Q: What does r2SCAN+SOC give for the (11-20) facet of ordered TaAs0.5P0.5 (No. 187) (8.3 Å thin film)?
A: The work function φ is 4.30 eV.